DFT results

Mn5CoNi (space group R3m)
functional: PET-OMAD-S (machine-learned potential)
average volume per atom: 10.3 Å³/atom